With DFT (r2SCAN), we obtain for Sc15In32SbO72 (P3) an E_form of -2.42 eV per atom.